{"compound": "a-SiO₂ with 4.1 Si-CH₃ groups/nm²", "system": "etch step (*O)3Si(CH3) + HF(g) + NH3(g) → (*O)2SiF(CH3) + *OH + NH3(g) (HF breaking the Si-O back bond, with NH3 as the proton's relay), Si center with bond distances of 1.62, 1.64 and 1.67 Å to O and 1.85 Å to C before reaction, 1.62 Å bond cleaved, 1.45 nm² simulation cell", "method": "HSE06-D3(BJ)//r²SCAN+rVV10", "remark": "may include the release of crowding strain; one patch of a glass that a learned potential made; one site of one small amorphous model", "calculated gap of the thin slab with its surface states (after the step, with any gaseous product gone) [eV]": 6.56, "highest occupied level of the slab (after the step, with any gaseous product gone, relative to vacuum) [eV]": -7.56, "lowest unoccupied level of the slab (after the step, with any gaseous product gone, relative to vacuum) [eV]": -1.01}
{"compound": "Si(110), with one H on each top Si atom", "system": "etch step Cl2(g) → Cl (on a further H) + Cl (on the site's own Si and its neighbour Si), with the surface's Si-Si (the named bond) and Si-H parted, which frees HCl (the first reaction of Cl2 near the Si-Si chain bond of (*Si)(*SiH)SiCl2; once the site has reacted with 1 HCl), 1.25 nm² cell", "method": "HSE06-D3(BJ)//r²SCAN+rVV10", "remark": "its k-points omit Γ, so the gap may be too wide", "calculated gap of the thin slab with its surface states (before the step) [eV]": 2.47, "highest occupied level of the slab (before the step, relative to vacuum) [eV]": -5.81, "lowest unoccupied level of the slab (before the step, relative to vacuum) [eV]": -3.34, "calculated gap of the thin slab with its surface states (at the transition state) [eV]": 1.62, "calculated gap of the thin slab with its surface states (with the products adsorbed) [eV]": 2.04}
{"compound": "β-Si₃N₄(0001) slab capped with 6.0 NH₂/nm² and 6.0 NH/nm²", "system": "etch step (*N)2(*NH)ZrF + HF(g) → (*N)2ZrF2···*NH2 (HF adding across the Zr-N back bond (to *NH); Zr in place of the reacting Si atom; the site also has a dative bond to *NH), simulation cell of 1.50 nm²", "method": "HSE06-D3(BJ)//r²SCAN+rVV10", "calculated gap of the thin slab with its surface states (before the step) [eV]": 4.34, "highest occupied level of the slab (before the step, relative to vacuum) [eV]": -5.15, "lowest unoccupied level of the slab (before the step, relative to vacuum) [eV]": -0.80, "calculated gap of the thin slab with its surface states (at the transition state) [eV]": 4.38, "calculated gap of the thin slab with its surface states (with the products adsorbed) [eV]": 4.49}